We ran HISS on tetragonal Fe3 Ni1 Pt2 (P4/mmm) and found that its net magnetic moment is 1.85 μB per atom. We ran r2SCAN on a substitutional Fe impurity at the Mn site (FeMn) (8-fold site) in tetragonal Mn3 Ti2 W1 (P4/mmm) (8.33% Fe) (remark: doubtful: the average over energy may be far from the value at the Fermi level itself, and can even change the other way) and found that its density of states within about 0.4 eV of the Fermi level is 0.494 states/eV per atom. When the (1 1 0) facet of B2 ScZn (Pm-3m) (7.0 Å film) is calculated with r2SCAN, the work function is 4.01 eV. When a (101) slab of Co2 Fe6 N1 (about 8 Å thick (on the ordered crystal's own axes), with Ni for the outermost Co) is calculated with HSE06, the density of states within about 0.2 eV of the Fermi level is 0.222 states/eV per atom, the spin polarisation near the Fermi level is -1.99 % and the largest spin moment on one atom is 3.109 μB. We ran N12 on Li substituting for Zn in NbPt9Zn2 (P4/mmm) (1 in 4) and found that its density of states within about 0.4 eV of the Fermi level is 0.675 states/eV per atom. We ran r2SCAN on a substitutional Mn impurity at the Zn site (MnZn) in rhombohedral IGZO (R3m) (1 in 4) and found that its net spin moment of the cell is 5 μB and its largest spin moment on one atom is 4.201 μB. We ran HSE06 on the (1 0 0) facet of tetragonal Ge2 Nb1 Ni1 (P4/nmm) (11.0 Å film) (remark: doubtful: it includes the strain energy of another functional's geometry) and found that its surface energy is 2.08 J/m². When orthorhombic O2 Se6 Si1 Sn3 (C222) is calculated with LDA (remark: doubtful: it includes the strain energy of another functional's geometry), the energy of mixing from Sn3SiO8 and Sn3SiSe8 in the C222 structure is 92.57 meV/atom. When the (1 1 0) facet of orthorhombic Ge2 Si1 Sn1 (Imm2) (3.9 Å film, hydrogen-capped) is calculated with HSE06, the calculated smallest direct gap is 3.791 eV. We ran N12-SX on the (11-20) surface of Cd2Zn2S3Te (R3m) (8.1 Å film) and found that its ionization potential is 5.88 eV. When MgHgZn2S4 (R3m) is calculated with PET-OMat-S (machine-learned potential), the formation energy is -0.77 eV per atom. When a substitutional Br impurity at the S site (BrS) (site 1 of 4) in monoclinic Hf1 Nb2 S8 Zr1 (C2/m) (1 in 16) is calculated with r2SCAN+D3(BJ), the density of states within about 0.4 eV of the Fermi level is 0.259 states/eV per atom. We ran HISS on tetragonal Mg1 Pd6 Ta1 (P4/mmm) and found that its density of states within about 0.4 eV of the Fermi level is 0.214 states/eV per atom. When a substitutional Ti impurity at the Si site (TiSi) in thortveitite-type scandium disilicate (1 in 8) is calculated with r2SCAN, the substitution energy is -0.38 eV. When Pt6Ag3AuCu4 (P1) is calculated with HSE06, the calculated band gap is 0.00 eV. When the (0 1 0) facet of orthorhombic Mo1 Nb11 (Cmmm) (6.9 Å film) is calculated with PET-OMAD-S (machine-learned potential), the surface energy is 2.16 J/m². We ran r2SCAN on tetragonal Al1 In4 N5 (I-4m2) and found that its formation energy is -0.35 eV per atom. When tetragonal Ba1 Cu3 In1 (I4mm) is calculated with SCAN+rVV10, the density of states within about 0.4 eV of the Fermi level is 0.444 states/eV per atom. When the (010) surface of Ga3AlN2As2 (Cm) (5.3 Å film) is calculated with LDA (remark: doubtful: it includes the strain energy of another functional's geometry), the surface energy is 0.56 J/m². When a substitutional Ir impurity at the Cu site (IrCu) in rhombohedral Ag1 Cu1 (R-3m) (1 in 16) is calculated with r2SCAN, the substitution energy is 0.51 eV. When the (1 0 1) facet of tetragonal Fe1 O1 Pd1 Te1 (P4/nmm) (3.5 Å film) is calculated with HSE06 (remark: doubtful: the cells may differ in a second way, such as a distortion that only some of them made, so their differences needn't come from the stated change), the density of states within about 0.2 eV of the Fermi level is 0.347 states/eV per atom, the spin polarisation near the Fermi level is 15.11 % and the largest spin moment on one atom is 3.206 μB. We ran PBEsol on a substitutional Zr impurity at the Bi site (ZrBi) (site 1 of 2) in rhombohedral barium bismuthate (1 in 8) and found that its density of states within about 0.4 eV of the Fermi level is 0.102 states/eV per atom. When a substitutional P impurity at the O site (PO) (site 2 of 3) in monoclinic Cs1 H3 Li2 O3 (P2$_{1}$/m) (16.7% P) is calculated with PBEsol, the net spin moment of the cell is 1 μB and the largest spin moment on one atom is 0.117 μB. We ran r2SCAN+rVV10 on Au substituting for Ni (site 2 of 3) in Mn2Fe3Pt2Ni3 (P4mm) (16.7% Au) (remark: not the ground state) and found that its density of states within about 0.4 eV of the Fermi level is 0.642 states/eV per atom, its spin polarisation near the Fermi level is -51.75 %, its net spin moment of the cell is 39.55 μB and its largest spin moment on one atom is 4.066 μB. When tetragonal Ge2 Mo1 Si2 W1 (P4/mmm) is calculated with PBEsol (remark: without LO-TO splitting), the highest zone-center phonon frequency is 421 cm⁻¹. We ran PET-OMat-S (machine-learned potential) on orthorhombic Al1 Co3 Ti2 (Cmmm) and found that its bulk modulus is 163 GPa. When Bi substituting for Te in Cu4TiTe4 (I-42m) (1 in 16) is calculated with LDA (remark: doubtful), the net spin moment of the cell is 0.116 μB and the largest spin moment on one atom is 0.037 μB. When a free-standing 2D crystal of triclinic Au1 Co1 F6 (P-1) (1 layer) is calculated with HSE06, the calculated band gap is 3.45 eV. We ran HISS+SOC on tetragonal Ge1 Hf1 Ta1 (P4/nmm) and found that its calculated band gap is 0.00 eV. We ran rVV10 on a neutral vanadium vacancy (Vac$_{\mathrm{V}}$) (9-fold site) in tetragonal Te2 V3 (I4/mmm) (25-atom cell) and found that its density of states within about 0.4 eV of the Fermi level is 0.851 states/eV per atom. We ran PBEsol on a substitutional Y impurity at the Au site (Y$_{\mathrm{Au}}$) in A15 V$_{3}$Au (1 in 8) and found that its substitution energy is 2.84 eV. We ran r2SCAN+rVV10 on the (010) surface of MnPt2Zn8 (Immm) (10.5 Å film) (remark: not the ground state) and found that its density of states within about 0.2 eV of the Fermi level is 0.328 states/eV per atom and its largest spin moment on one atom is 4.091 μB.